Computed values

Task: estimate the DFT-HSE06 result for triclinic Rh₃Ir₂ in P1̄, No. 2.
Answer: near-Fermi-level density of states (DOS, window half-width ≈ 0.4 eV) 0.849 states/eV per atom

Task: estimate the DFT-HSE06 result for a neutral Mg vacancy (14-fold site) in Mg6Ag5Sn in C2/m (24-atom cell).
Answer: near-Fermi-level density of states (DOS, window half-width ≈ 0.4 eV) 0.265 states/eV per atom

Q: What does r2SCAN+rVV10 give for Li incorporated on the Ga sublattice (Li_{Ga}) in tetragonal GaRh₂Mn in P4/mmm, No. 123 (1 out of 8)?
A: The near-Fermi-level density of states (DOS, window half-width ≈ 0.4 eV) is 0.538 states/eV per atom, the spin polarization near the Fermi level is 44.41 %, the total spin moment ms of the cell is 34.79 μB and the largest local magnetic moment (spin contribution) is 3.896 μB.

Task: estimate the SCAN+rVV10 result for Zr incorporated on the Ca sublattice (Zr_{Ca}) in cubic SnAuYCa in F4̄3m, No. 216 (with 12.5% zirconium).
Answer: near-Fermi-level density of states (DOS, window half-width ≈ 0.4 eV) 0.416 states/eV per atom

Q: What does OFR2 give for tetragonal SnGa₂Ca in P4/mmm, No. 123?
A: The near-Fermi-level density of states (DOS, window half-width ≈ 0.4 eV) is 0.470 states/eV per atom.

Q: What does r2SCAN+SOC give for Pb incorporated on the Bi sublattice (Pb_{Bi}) in cubic BiAuPdPt in F4̄3m, No. 216 (1 out of 8) (remark: doubtful)?
A: The near-Fermi-level density of states (DOS, window half-width ≈ 0.4 eV) is 0.411 states/eV per atom.

Task: estimate the WC result for Zn substituting for Pt in A15 Nb3Pt in Pm-3n (1 in 8).
Answer: near-Fermi-level density of states (DOS, window half-width ≈ 0.4 eV) 1.029 states/eV per atom

Task: estimate the DFT-PBEsol result for Sb incorporated on the Si sublattice (Sb_{Si}) (site 1 of 2) in orthorhombic AuCaSrSi₃ in Fmmm, No. 69 (1 out of 12).
Answer: near-Fermi-level density of states (DOS, window half-width ≈ 0.4 eV) 0.261 states/eV per atom

Q: What does DFT-PBEsol give for Ti8ZnSb2 in P-1 (remark: doubtful: it relaxed to a cell whose proportions differ from the given one's by over 8%)?
A: The near-Fermi-level density of states (DOS, window half-width ≈ 0.4 eV) is 1.139 states/eV per atom.

Task: estimate the DFT-r2SCAN result for Ga incorporated on the Pb sublattice (Ga_{Pb}) in triclinic HgSn₃Pb₂Te₆ in P1̄, No. 2 (1 out of 6).
Answer: near-Fermi-level density of states (DOS, window half-width ≈ 0.4 eV) 0.324 states/eV per atom

Q: What does DFT-PBEsol give for a neutral Sn antisite on the In site (Sn_{In}) in monoclinic SnInAg₅ in C2/c, No. 15 (calculated in a cell of 28 atoms)?
A: The near-Fermi-level density of states (DOS, window half-width ≈ 0.4 eV) is 0.260 states/eV per atom.

Task: estimate the v2-sregTM result for Ti substituting for V (site 2 of 2) in Ta2WV3C6 in P-1 (1 in 6).
Answer: near-Fermi-level density of states (DOS, window half-width ≈ 0.4 eV) 0.407 states/eV per atom

Task: estimate the DFT-PBEsol result for a neutral Mg antisite on the Al site (Mg_{Al}) (site 2 of 2) in tetragonal Al₂Rh₄FeMg in P4/mmm, No. 123 (calculated in a cell of 32 atoms).
Answer: near-Fermi-level density of states (DOS, window half-width ≈ 0.4 eV) 0.362 states/eV per atom, spin polarization near the Fermi level 15.01 %, total spin moment ms of the cell 16.84 μB and largest local magnetic moment (spin contribution) 3.186 μB

Task: estimate the DFT-HSE06 result for As incorporated on the Sn sublattice (As_{Sn}) in hexagonal Sn₂IrZr₆ in P6̄2m, No. 189 (1 out of 6).
Answer: near-Fermi-level density of states (DOS, window half-width ≈ 0.4 eV) 0.700 states/eV per atom

Q: What does DFT-PBEsol give for tetragonal AlPt₅Mg₄ in P4/mmm, No. 123?
A: The near-Fermi-level density of states (DOS, window half-width ≈ 0.4 eV) is 0.245 states/eV per atom.

Task: estimate the DFT-PBEsol result for Pd incorporated on the Pt sublattice (Pd_{Pt}) (9-fold site) in monoclinic Pt₃BaAs in C2/c, No. 15 (1 out of 18).
Answer: near-Fermi-level density of states (DOS, window half-width ≈ 0.4 eV) 0.449 states/eV per atom